DFT results

Q: What does HSEsol give for BaCaRu2O6 (Imm2) (on the lattice of BaSrRu2O6)?
A: The net moment is 0.40 μB per atom.

Q: What does WC give for tetragonal Co4Fe7Mn3 (P4/mmm)?
A: The net moment is 2.01 μB per atom.